Calculated properties

r2SCAN with HSE06 band edges run on HfSiO4 in I41/amd, Se(O), at the chemical-potential limit giving the lowest formation energy, Δμ(Se) = 0 eV, Δμ(O) = -3.5 eV (elemental references) (remark: an unsure finite-size correction; not checked against measurements) finished: formation energy with Fermi level at valence band top (charge +6) = -6.03 eV, formation energy with Fermi level at valence band top (charge +5) = -4.86 eV, formation energy with Fermi level at valence band top (charge +4) = -3.52 eV
r2SCAN with HSE06 band edges run on InAl3P4 in P-43m, B(P), chemically ordered alloy, growth conditions giving the lowest formation energy, Δμ(B) = -0.25 eV, Δμ(P) = -0.76 eV with respect to elemental B and P (remark: not converged with the cell's size; the defect may not keep this charge in a larger cell; not checked against measurements) finished: formation energy with Fermi level at valence band top (charge +2) = 3.94 eV
r2SCAN with HSE06 band edges run on GaAl3P4 in P-43m, Cr on Al's site, an ordered alloy, in the growth that favours it most, with chemical potentials relative to the elements of -1.01 eV for Cr and -1.35 eV for Al (remark: the defect may not keep this charge in a larger cell; not checked against measurements) finished: formation energy with Fermi level at valence band top (charge +2) = 1.66 eV